First-principles data

crystal; symmetry; theory; result
Mg3Zn3Se5Te; P3m1; DFT (PBEsol); enthalpy of formation -0.88 eV atom⁻¹
YZrO2; P4/mmm; DFT (r2SCAN); "(ρλ)_ab 7.514 10⁻¹⁶ Ω m²; ρλ figure of merit for c-axis transport 9.091 10⁻¹⁶ Ω m²"
Cu2GaAlTe4; I-4; MACE-MPA-0 (machine-learned potential); lowest optical phonon frequency at Γ (imaginary shown as negative) 59.58 1/cm
Ir2Rh; Immm; hybrid DFT (HSE06); "average DOS within approximately ±0.2 eV of the Fermi level 0.701 states/eV per atom; Fermi-surface average of vF 6.744 10⁵ m/s"